1. lone Os ad-atom directly on TaC(100), with no layer in between: r2SCAN+rVV10 closest C separation at the diffusion saddle point (lowest-barrier hop) 2.00 Å, height above the topmost atom of the clean surface at the saddle point of the lowest-barrier hop 1.60 Å, q_Bader at the saddle point of the easiest hop -0.30 e, magnitude of the adatom's Hirshfeld spin moment at the transition state of the lowest-barrier hop 0.00 Bohr magnetons